Task: estimate the WC result for a (100)-oriented AgAu2CuSn2 surface in Immm, orthorhombic (6.0 Å thin film) (remark: doubtful: it includes the strain energy of another functional's geometry).
Answer: surface energy per unit area 1.0 J/m^2

Task: estimate the LAK result for I substituting for Te (site 1 of 4) in Ge4STe3 in Cm (1 in 12).
Answer: calculated max. energy gap near EF 0.284 eV and calculated HOMO-LUMO energy gap ΔEHL 0.000 eV

Q: What does LDA give for phosphorus substituting for sulfur (6-fold site) in Nb6S8Sn in P-3, trigonal (1 out of 16)?
A: The average DOS within approximately ±0.4 eV of the Fermi level is 0.401 states/eV per atom.

Q: What does vdW-DF3-opt2 give for a (010)-oriented HgTe3Zn2 surface in Imm2, orthorhombic (6.6 Å thin film)?
A: The surface energy per unit area is 0.4 J/m^2.

Task: estimate the PBEsol+DMFT result for chlorine substituting for sulfur (next to 3 Cr and 1 In) in Cr4CuInS8 in F-43m, cubic (1 out of 16).
Answer: largest lasting magnetic moment of any d shell in the paramagnetic regime 3.519 Bohr magnetons and instantaneous d-shell moment (maximum over sites) 3.689 Bohr magnetons

Task: estimate the PBEsol result for the (11-20) surface of Co2Ag2Cu in R3m (6.6 Å film).
Answer: net magnetic moment μ 0.7 μB/atom

Q: What does r²SCAN give for a (100)-oriented LaMg2Zn2 surface in I4/mmm, tetragonal (6.5 Å thin film)?
A: The ⟨dNN⟩ is 2.741 Å, the z_max − z_min of the slab's atomic positions is 4.290 Å and the minimum atomic pair distance r_min is 2.486 Å.

Q: What does PBEsol give for a neutral indium interstitial in AlInLa14 in P4/mmm, tetragonal (32-atom supercell, referenced to the pure elements)?
A: The E_f is 0.2 eV.

Q: What does PBEsol give for BaS2O in Aea2?
A: The ΔEf is -1.1 eV/atom.

Q: What does r²SCAN give for a neutral Zr-on-Hf antisite in Hf2ZrTiSi8 in C222 (24-atom cell)?
A: The mean radial shift ⟨Δr⟩ of the defect's first neighbours (negative if inward) is 0.010 Å and the displacement d_max of the most displaced host atom is 0.012 Å.

Q: What does HSE06 give for phosphorus substituting for nitrogen (next to 3 W and 3 Y) in N2WY in Pnma, orthorhombic (1 out of 16)?
A: The calculated HOMO-LUMO energy gap ΔEHL is 0.000 eV.

Task: estimate the HSE06 result for germanium substituting for antimony (8-fold site) in BaCaSb2Zn in Cmc21, orthorhombic (1 out of 12) (remark: doubtful: the run may have ended in a false, metastable or unconverged electronic or spin state).
Answer: calculated HOMO-LUMO energy gap ΔEHL 0.000 eV

Q: What does LDA give for a neutral N vacancy (site 1 of 2) in Zr8Ga4CN3 in P-3m1 (48-atom cell, from the pure elements) (remark: doubtful: it includes the strain energy of another functional's geometry)?
A: The E_f is 5.4 eV.

Q: What does HSE06 give for a (100)-oriented strontium molybdate surface in Cmcm, orthorhombic (11.4 Å thin film)?
A: The calculated electronic band gap is 5.6 eV.

Q: What does r2SCAN+D3(BJ) give for Bi substituting for Hf in HfSnPt2Se8 in P2/m (1 in 4)?
A: The unit cell dimension a is 6.435 Å, the lattice constant b is 3.785 Å, the lattice parameter c is 11.65 Å, the mean distance between the dopant and its 6 nearest neighbours is 2.848 Å and the volume change per atom is -0.275 %.

Q: What does HSE06 give for Co2CuNi in P3m1, trigonal?
A: The calculated electronic band gap is 0.0 eV.

Task: estimate the PBEsol+DMFT result for a (110)-oriented GaMn2W surface in P4/mmm, tetragonal (4.2 Å thin film).
Answer: calculated electronic band gap 0.0 eV

Task: estimate the WC result for a neutral titanium-site vacancy (site 3 of 3) in O12TaTi5 in C2/m, monoclinic (36-atom supercell, referenced to the pure elements) (remark: doubtful: it includes the strain energy of another functional's geometry).
Answer: E_f 9.5 eV

Task: estimate the SG4 result for a (101)-oriented AgF4La surface in P4/mmm, tetragonal (13.2 Å thin film).
Answer: electron affinity (EA) 3.3 eV

Q: What does HISS give for Pb2S2SeSn in P-3m1, trigonal (remark: doubtful)?
A: The conduction-band effective mass is 0.15 mₑ.

Q: What does PBEsol give for tin substituting for germanium in CuGe2PdSr in I-4m2, tetragonal (1 out of 10)?
A: The average DOS within approximately ±0.4 eV of the Fermi level is 0.438 states/eV per atom.

Task: estimate the TM result for zirconium substituting for lanthanum (15-fold site) in AlLa3O in Cmcm, orthorhombic (1 out of 18) (remark: doubtful: it includes the strain energy of another functional's geometry).
Answer: energy of substitution 0.4 eV

Task: estimate the r²SCAN result for Ti4NbVSi4 in P4/m.
Answer: average DOS within approximately ±0.4 eV of the Fermi level 0.529 states/eV per atom and mixing enthalpy with respect to P4/mbm Ti2NbSi2 and P4/mbm Ti2VSi2 7.397 meV per atom

Task: estimate the r2SCAN+D3(BJ)+SOC result for mercury substituting for aluminum in AlC2Zr3 MAX phase (1 out of 6).
Answer: average DOS within approximately ±0.4 eV of the Fermi level 0.305 states/eV per atom

Q: What does MS-PBEl give for a (101)-oriented SbTi3 surface in I4/mcm, tetragonal (4.6 Å thin film) (remark: doubtful: it includes the strain energy of another functional's geometry)?
A: The surface energy per unit area is 1.5 J/m^2.

Q: What does r²SCAN give for CaSSeSr in R3m, rhombohedral?
A: The unit cell dimension a is 4.231 Å and the lattice parameter c is 20.77 Å.

Q: What does HSE06 give for a (001)-oriented lithium peroxide surface in Pnma, orthorhombic (12.3 Å thin film)?
A: The valence band maximum below the vacuum level is 5.0 eV.

Q: What does HSE06 give for a neutral zinc-site vacancy (next to 12 Zn) in AlZn7 in Fm-3m, cubic (calculated in a cell of 32 atoms)?
A: The average DOS within approximately ±0.4 eV of the Fermi level is 0.256 states/eV per atom.

Q: What does MACE-MPA-0+D3(BJ) (machine-learned potential) give for arsenic substituting for tellurium (site 1 of 6) in Bi2SbScTe6 in Pm, monoclinic (1 out of 24)?
A: The energy of substitution is 0.7 eV.

Task: estimate the r2SCAN+D4+SOC result for Cd2MgS2Te in P3m1, trigonal.
Answer: directionally averaged hole effective mass (harmonic mean) 0.254 mₑ

Task: estimate the DD-PBE0 result for a neutral cadmium antisite on the magnesium site (site 1 of 3) in Cd3Mg3S4Te2 in Pm, monoclinic (calculated in a cell of 48 atoms).
Answer: calculated max. energy gap near EF 2.129 eV and calculated HOMO-LUMO energy gap ΔEHL 2.129 eV

Task: estimate the SCAN result for YInSe3 in R3c.
Answer: calculated max. energy gap near EF 1.428 eV and calculated HOMO-LUMO energy gap ΔEHL 1.428 eV